Task: estimate the DFT-r2SCAN result for a (10-11)-oriented surface of Au4In2Sb (space group R-3m) (6.2 Å slab).
Answer: mean nearest-neighbour distance 2.790 angstrom, height difference between the highest and lowest nuclei in the film 5.218 angstrom and shortest interatomic distance d_min 2.746 angstrom

Q: What does SevenNet-0 (machine-learned potential) give for a (010)-oriented surface of K2BC3N3 (space group Fdd2) (6.6 Å slab)?
A: The surface energy γ is 0.10 J m-2.

Task: estimate the PET-OMat-S (machine-learned potential) result for the neutral phosphorus vacancy in UNi2P2 (space group I4/mmm) (25-atom supercell, referenced to the pure elements).
Answer: ΔE_f 2.41 eV

Q: What does DFT-PBEsol give for a neutral niobium-on-tantalum antisite defect in Sr2TaNbO6 (space group P4/mmm) (40-atom supercell, referenced to the pure elements)?
A: The ΔE_f is 0.17 eV.

Task: estimate the DFT-r2SCAN result for Mn8Al7As (space group I4/mmm) (close pair).
Answer: density of states within about 0.4 eV of the Fermi energy 0.564 states/eV per atom, degree of spin polarisation around E_F -43.17 %, total spin moment m_s of the cell 51.55 μ_B and largest atomic spin magnetic moment 3.426 μ_B

Q: What does EAM (force field) give for CoPd2 (space group Immm)?
A: The lowest zone-centre optic mode frequency (negative when imaginary) is 124.2 1/cm.

Q: What does r2SCAN+D3(BJ) give for the neutral scandium vacancy (site 1 of 3) in Sc3PTe (space group P-1) (30-atom simulation cell)?
A: The density of states within about 0.4 eV of the Fermi energy is 0.698 states/eV per atom.

Task: estimate the optB88-vdW result for the neutral zinc vacancy in BaSr2Zn (space group P4mm) (32-atom supercell, referenced to the pure elements) (remark: doubtful: it includes the strain energy of another functional's geometry).
Answer: ΔE_f 0.89 eV